## MoF₆ adsorbed on Mo(110) already carrying 23.2 B adatoms per square nanometre, in-plane cell area 1.12 nm²
RPBE//rev-vdW-DF2 results
remark: the same calculation in rev-vdW-DF2 missed its lab check on clean surfaces
surface binding energy of the adsorbate, Eb (negative if bound): -0.22 eV
adsorption energy penalty vs. the clean surface (positive = weaker binding): 1.24 eV

## (CH₃)₂NNH₂ on CH₂CHCH₂/Ru(0001) at a precoverage of 2.9 CH₂CHCH₂/nm², in-plane cell area 1.02 nm²
RPBE//rev-vdW-DF2 results
remark: the same calculation in rev-vdW-DF2 missed its lab check on clean surfaces
surface binding energy of the adsorbate, Eb (negative if bound): 0.57 eV
adsorption energy penalty vs. the clean surface (positive = weaker binding): 1.06 eV